First-principles data

With DD-PBE0 on HSE06 geometries, we obtain for an In–In defect pair (InHf–InHf) in monoclinic HfO$_2$ (charge -1, spin 1/2, about C1 symmetry, nucleus: In with 7 O at 2.11 to 2.31 Å, part of the defect, 2.19 Å from the atom with the most spin, mean of 2 alike) (remark: this charge is never the stable one) a quadrupolar coupling constant C$_Q$ of ¹¹⁵In of 103 MHz and a spin density integrated over the atom's Voronoi cell of -0.004 electrons.
With r2SCAN on HSE06 geometries, we obtain for Mo on In's site next to interstitial O in bixbyite In2O3 (space group Ia-3) (charge 0, spin 1/2, on the In site with 6 O at a mean 2.19 Å, about C1 symmetry, nucleus: In with 6 O at 2.12 to 2.22 Å, 3.32 Å from the atom with the most spin) (remark: the sign means little, as η is near 1) a quadrupolar coupling constant C$_Q$ of ¹¹⁵In of -121 MHz.